First-principles data

With ωB97M-V/SMD//B3LYP-D4, we obtain for the third transition state in the aqueous cleavage of the P-F bond of [PH(O)2-F]⁻ by acid hydrolysis with H3O⁺ (3 further explicit waters, etchant at 1 mol/L, associative path; at this point: P-F breaks and 2 H transfers) a P-F Wiberg bond order (bond to the leaving group) of 0.23, an intrinsic atomic orbital charge on the central P of 1.99 e and an intrinsic atomic orbital charge on the leaving F of -0.68 e.